When a neutral Mo vacancy in Mo3Se3I (R-3) (28-atom cell) is calculated with HSE06 (remark: doubtful: the average over energy may be far from the value at the Fermi level itself, and can even change the other way), the density of states within about 0.4 eV of the Fermi level is 0.211 states/eV per atom.
We ran HSE06 on a W_Sn center in L12 Ni3Sn (Pm-3m, no. 221) (1 of 8 replaced) and found that its density of states within about 0.4 eV of the Fermi level is 0.287 states/eV per atom.
We ran HSEsol on orthorhombic ordered In0.8Ga0.2P0.8As0.2 (Imm2, no. 44) and found that its theoretical band gap is 1.15 eV.
When a (0001) film of Ir2In3 (about 11 Å thick, with Cd for the outermost In) is calculated with rev-vdW-DF2, the density of states within about 0.2 eV of the Fermi level is 0.462 states/eV per atom.
When orthorhombic Ac4Ag2Cu2O4S3Se (Fmm2, no. 42) is calculated with HSEsol, the theoretical band gap is 2.25 eV.
We ran HSE06+D3(BJ) on Sb substituting for S in 2H-TaS2 (P63/mmc) (1 in 16) (remark: doubtful: it includes the strain energy of another functional's geometry) and found that its substitution energy is 2.38 eV.
We ran MS2 on tetragonal Al5Co4Cu (P4/mmm, no. 123) and found that its density of states within about 0.4 eV of the Fermi level is 0.366 states/eV per atom.
When a P_O center (site 2 of 4) in monoclinic MgO8Ta2Zr (P2, no. 3) (1 of 16 replaced) is calculated with PBEsol (remark: doubtful: differences from other cells or methods may come from unequal k-meshes, smearings or other settings), the largest spin moment on one atom is 0.362 μB.
We ran r2SCAN+rVV10 on a V_W^{0} center (site 2 of 2) in trigonal ordered Ta0.5Nb0.5WS4 (P3m1, no. 156) (cell size N_atoms = 36) and found that its density of states within about 0.4 eV of the Fermi level is 0.374 states/eV per atom.
We ran LDA on rhombohedral FeNb2V3 (R-3m, no. 166) and found that its density of states within about 0.4 eV of the Fermi level is 1.094 states/eV per atom.
We ran HSE06 on monoclinic Al3As5GaIn3P2 (Cm, no. 8) and found that its mean distance from Al to its 4 nearest neighbours is 2.462 Å and its mean distance from Ga to its 4 nearest neighbours is 2.458 Å.
We ran PET-OMat-S (machine-learned potential) on a (10-10)-oriented surface of hexagonal Al3IrRu2Sc3 (P-62m, no. 189) (film 17.6 angstroms in thickness) and found that its surface energy is 1.53 J/m2.